DFT results

1. ZrTaNb₂N₄ (P3m1), Nb-site Bi (BiNb) (site 1 of 2), -2.4% biaxial strain in the (0001) plane, 1/8 doping: DFT-LDA unit-cell parameter a 2.909 Å, average distance from the dopant site to its 6 nearest neighbors 2.365 Å, volumetric strain based on volume per atom 1.636 %
2. BiSbTe₃, Sb-site Ti (TiSb) in a sheet, site fraction 1/4: BLYP (remark: doubtful) electron affinity (EA) 3.7 eV
3. TiVSi4 (Amm2): DFT (PBE) unit-cell parameter a 3.569 Å, lattice parameter b 3.482 Å, unit-cell parameter c 13.25 Å
4. Ta₃CN₂(010) (Imm2), t_film = 4.5 Å: r2SCAN meta-GGA work function 4.7 eV
5. NbWS3Se (C2/m), sheet, 1 layer: PBE+D3(BJ) average nearest-neighbor distance ⟨dNN⟩ 2.445 Å, z_max − z_min of the atomic positions 3.296 Å, unit-cell parameter a 3.270 Å, lattice parameter b 5.670 Å
6. SiSn (P3m1), neutral Sn monovacancy (VSn) (next to 4 Sn), 24-atom supercell, Si-rich conditions: DFT-LDA E_form 1.0 eV
7. GaAlSb2 (P3m1), neutral Sb vacancy (next to 1 Al and 3 Ga), 36-atom cell, from the pure elements: MACE-MPA-0 (machine-learned potential) E_form 2.7 eV
8. indium(II) sulfide (P6₃/mmc), 2D sheet, layer count 1: r2SCAN+D3(BJ) average nearest-neighbor distance ⟨dNN⟩ 2.521 Å, z_max − z_min of the atomic positions 5.142 Å, unit-cell parameter a 3.864 Å